DFT results

| Formula | Symmetry | Theory | Energy above hull [meV/atom] | Density [g/cm³] |
|---|---|---|---|---|
| Sr4AlMoO8 | Cmmm, orthorhombic | r²SCAN+U | 0.0 | 5.34 |